{"formula": "N₂SbSnZr₄", "sg": "#187", "xc": "r2SCAN", "mean interband ε2 from 800 to 2500 nm": 35}
{"formula": "AsBa₂Pt₈", "sg": "#38", "xc": "r2SCAN", "mean interband ε2 from 800 to 2500 nm": 41}
{"formula": "Pt2CoAl", "sg": "I4/mmm", "xc": "r2SCAN", "mean interband ε2 from 800 to 2500 nm": 23}
{"formula": "YSnSe", "sg": "I4/mmm", "xc": "r2SCAN+rVV10", "mean interband ε2 from 800 to 2500 nm": 6.3}
{"formula": "LaPdSn", "sg": "#62", "xc": "r2SCAN", "mean interband ε2 from 800 to 2500 nm": 22}
{"formula": "As₃GaLa₂Pt₄", "sg": "#115", "xc": "r2SCAN", "mean interband ε2 from 800 to 2500 nm": 24}
{"formula": "Ir₂NiRh", "sg": "#119", "xc": "r2SCAN", "mean interband ε2 from 800 to 2500 nm": 85}
{"formula": "Y2NiTe", "sg": "Cmcm", "xc": "r2SCAN", "mean interband ε2 from 800 to 2500 nm": 16}
{"formula": "Rh₅SiZr₂", "sg": "#55", "xc": "r2SCAN", "mean interband ε2 from 800 to 2500 nm": 26}
{"formula": "Pt₂S₆Sb", "sg": "#12", "xc": "r2SCAN+rVV10", "mean interband ε2 from 800 to 2500 nm": 4.1}
{"formula": "AgGa₂Yb", "sg": "#62", "xc": "r2SCAN", "mean interband ε2 from 800 to 2500 nm": 30}
{"formula": "Ir2Sn3", "sg": "C2/c", "xc": "r2SCAN", "mean interband ε2 from 800 to 2500 nm": 21}
{"formula": "AuCu₂Mg₂Sc₂Zn", "sg": "#115", "xc": "r2SCAN", "mean interband ε2 from 800 to 2500 nm": 36}
{"formula": "InNSc₂Ti", "sg": "#123", "xc": "r2SCAN", "mean interband ε2 from 800 to 2500 nm": 16}
{"formula": "AlFe₆Hf₅", "sg": "#71", "xc": "r2SCAN", "mean interband ε2 from 800 to 2500 nm": 17}
{"formula": "Ag₁₂In₃Sn", "sg": "#123", "xc": "r2SCAN", "mean interband ε2 from 800 to 2500 nm": 28}